First-principles data

A substitutional hydrogen impurity at the tellurium site in rhombohedral antimony telluride [#166] (6c site, 3-fold coordinated by antimony, average site–Sb distance 3.00 Å) was studied in hybrid DFT (HSE06) (remark: this charge state isn't settled), where its closest hydrogen–antimony distance, charge state +1 equals 1.74 Å, its distance of the H atom from the lattice site, charge +1 equals 1.24 Å, its closest hydrogen–antimony distance, charge state -1 equals 1.73 Å and its distance of the H atom from the lattice site, charge -1 equals 1.43 Å.